First-principles data

compound  system  method  remark  ¹⁷O C_Q [MHz]
amorphous InGaZnO<sub>4</sub> (a-InGaZnO<sub>4</sub>)  O atom (bonded to 1 In, 1 Ga and 1 Zn; 3.49 Å from the defect) at interstitial H (charge -1; as a hydroxyl; nearest metals Ga at 2.5 Å, Zn at 2.7 Å, In at 3.0 Å, In at 3.2 Å and Zn at 3.6 Å)  LAK on r2SCAN geometries  such values missed their lab check; a learned potential made the glass; metals trap two of the electrons, and in HSE06 such forms are almost never as stable as charge +1; includes a lasting rearrangement of the glass; the sign means little, as η is near 1  -4.36